DFT results

DFT-LDA predicts that an Ag substitutional on Cd (next to 2 Se and 2 Te) in Cd4STe2Se in Pmm2 (x_Ag = 25%) has a unit cell dimension a of 4.294 angstrom, a lattice parameter b of 8.091 angstrom, a c of 6.469 angstrom, a ⟨dNN⟩ (dopant site, 4-fold coordination) of 2.614 angstrom and a volume change per atom of -3.850 %.
AM05 predicts that a sheet of W2MoS6 in Cm (1 layer) has an EA of 4.2 eV.
GGA-PBEsol predicts that a P substitutional on N (next to 6 Hf) in Hf3InN4 in Pm-3m (substituted fraction x = 1/16) has an electronic density of states near the Fermi level (within about 0.4 eV) of 0.285 states/eV per atom.
GGA-PBE predicts that the (110) facet of CsTlClI in P4mm (film 10.5 angstroms in thickness) has an average nearest-neighbor distance of 3.213 angstrom, a slab thickness between the outermost nuclei of 7.042 angstrom and a shortest interatomic distance d_min of 2.894 angstrom.
GGA-PBEsol predicts that a (110) film of CoAl (≈8 Å thick, Al → Ge substitution at the outermost Al sites) has a vacuum work function of 4.9 eV.
GGA-PBE predicts that 3R-TaS2 has an electronic density of states near the Fermi level (within about 0.2 eV) of 0.729 states/eV per atom and a Fermi velocity averaged over the Fermi surface of 2.783 10⁵ m/s.
GGA-PBEsol predicts that a Ga substitutional on Zn (site 2 of 2) in Mg2Zn3O5 in Imm2 (substituted fraction x = 1/9) has a unit cell dimension a of 3.240 angstrom, a lattice parameter b of 16.11 angstrom, a c of 4.582 angstrom, a ⟨dNN⟩ (dopant site, 4-fold coordination) of 1.892 angstrom and a volume change per atom of 0.848 %.
DFT-LDA predicts that Al substituting for Si in CrSiTe3 in R-3 (1 in 6) (remark: doubtful: the moment doesn't fit the electron count, so bands are partly filled on this k-mesh) has a calculated energy of the lowest unoccupied state relative to the highest occupied state of 0.000 eV.
r²SCAN gives GeSiC in C2/m an electronic density of states near the Fermi level (within about 0.4 eV) of 0.058 states/eV per atom.
HSE06@PBE gives the (11-20) facet of Cd2SSe in P3m1 (film 4.2 angstroms in thickness) a calculated electronic band gap of 3.1 eV.
DFT-LDA gives the (11-20) surface of In2SiS in R3m (6.4 Å film) an EA of 4.8 eV.
GGA-PBE gives LuY2Ni3Sb3 in P3m1 a unit cell dimension a of 4.477 angstrom, a c of 10.96 angstrom, a calculated density of 7.802 g/cm^3, an average nearest-neighbor distance of 2.720 angstrom and a shortest interatomic distance d_min of 2.677 angstrom.